Computed values

HSE06 hybrid DFT run on monoclinic Nb₆C₂ON₃ (space group Cm) finished: atomic volume = 11 Å³ per atom
HSE06+D3(BJ) run on AlPS4 (space group I222) finished: calculated bandgap energy = 3.6 eV
HSE06 hybrid DFT run on triclinic Zn₄Mg₂Se₄STe (space group P1) finished: atomic volume = 25 Å³ per atom
r2SCAN meta-GGA run on orthorhombic ZnSiO₃ (space group Ibam) (remark: without LO-TO splitting) finished: highest Γ-point phonon frequency = 1126 cm-1
DFT (PBEsol) run on rhombohedral Ga₂In₃As₄Sb (space group R3m), +2% biaxial strain parallel to (0001), zero out-of-plane strain finished: calculated bandgap energy = 0.0 eV
DFT (PBEsol) run on cubic BiCdNa (space group F-43m) (remark: without LO-TO splitting) finished: highest Γ-point phonon frequency = 161 cm-1
HISS run on trigonal ScLiSTe (space group P3m1) (remark: without LO-TO splitting) finished: highest Γ-point phonon frequency = 404 cm-1
HSE06+BSE run on trigonal AlGa₂N₃ (space group P3m1), +1.5% [0001] uniaxial strain finished: refractive index n at 589 nm with electron-hole interaction = 2.341